Calculated properties

## Hf₂Zr₃CN₄ [R3̄m], Ta incorporated on the Zr sublattice (TaZr) (site 1 of 2), 11.1% Ta
r²SCAN results
a: 3.231 angstrom
cell length c: 39.56 angstrom
average bond length at the dopant site (6 nearest neighbors): 2.254 angstrom
lattice volume change on a per-atom basis: -0.927 %

## WCrO₄ [P4̄2₁m]
PBEsol results
a: 4.688 angstrom
cell length c: 5.542 angstrom